DFT results

[r2SCAN+U] BeFeCl5 (space group C2/c): ρ_calc = 2.51 g/cc, E_hull (compound itself excluded from the hull) = 69 meV/atom
[DFT (r2SCAN)] CaRuP (space group P4/nmm): ρ_calc = 4.52 g/cc, cohesive energy per atom = 4.85 eV/atom, Fermi-level density of states = 0.52 per eV per atom